Computed values

DFT-PBEsol gives Ag (Fm-3m) a lattice constant a of 4.053 Å, a density of 10.76 g/cm³, a mean distance to the nearest neighbour of 2.866 Å, a shortest distance from Ag to its first shell of neighbours of 2.866 Å and a longest distance from Ag to its first shell of neighbours of 2.866 Å. Experimentally, it has a = 4.086 Å (fcc, 298 K) and a density of 10.5 g/cm³ (bulk).